DFT results

compound; symmetry; case; functional; remark; result; measured
magnesium silver aluminum telluride (Mg2AgAlTe4); I-42m, No. 121; -1% (100) biaxial strain; vdW-DF-cx; -; hole effective mass mh* harmonically averaged over directions 0.421 m₀; -
scandium antimonide (Sc2Sb); P4/nmm, No. 129; -; r²SCAN; -; mean density of states in a window of roughly ±0.2 eV centred on EF 0.851 states/eV per atom; -
Ta2W3Mo2; R-3m; +1% biaxial strain in the (0001) plane; r2SCAN+SOC; -; mean density of states in a window of roughly ±0.2 eV centred on EF 0.383 states/eV per atom; -
sodium zirconium chloride (NaZr2Cl6); P-31m, No. 162; -; HSE; -; calculated Eg 0.0 eV; -
intermetallic Ti3Co5; Cmmm, No. 65; [001] axis strained uniaxially by -0.5%; r²SCAN; -; "mean density of states in a window of roughly ±0.2 eV centred on EF 0.534 states/eV per atom; spin polarization around the Fermi energy 5.80 %; highest spin moment of any atom 1.198 Bohr magnetons"; -
ordered Hf0.5Ti0.5Se2; Cm, No. 8; -; HSE06+D3(BJ); doubtful: it includes the strain energy of another functional's geometry; energy relative to the C2/m ordering 1.023 meV/atom; -
Sn3Si3C4Ge2; Cm; -1.6% biaxial strain in the (001) plane; r²SCAN; -; calculated Eg 0.0 eV; -
monoclinic Ag2CO3; -; -; DFT-LDA; -; calculated Eg 0.6 eV; band gap 2.5 eV (monoclinic)
ordered Mo0.25W0.75S2; Imm2, No. 44; -; GFN1-xTB (tight binding); -; hole effective mass mh* harmonically averaged over directions 1.000 m₀; -
hafnium aluminum niobium nitride (HfAlNbN3); P3m1, No. 156; -; GGA-PBEsol; -; mean atomic volume 10 Å³ per atom; -
HfRuGe; P-6m2; -; GGA-PBEsol; -; bulk modulus B 190 GPa; -
L12 Ni3Sn; -; [001] axis strained uniaxially by +2.4%; HSEsol; -; avg. Fermi velocity vF 3.189 10⁵ m/s; -
ordered Cs1.5Rb0.5Se; I-42d, No. 122; -; SevenNet-0+D3(BJ) (machine-learned potential); -; bulk modulus B 14 GPa; -
InSiTe3; -; sheet; GGA-PBEsol; -; E_vac − E_VBM 5.2 eV; -
Zn2Sb2O7; C2/m, No. 12; [001] axis strained uniaxially by +1.2%; GW (G0W0@HSE06); -; calculated Eg 4.3 eV; -
Sr2Ag2CuO2Se2; I4/mmm, No. 139; -; HSE; -; calculated Eg 0.0 eV; -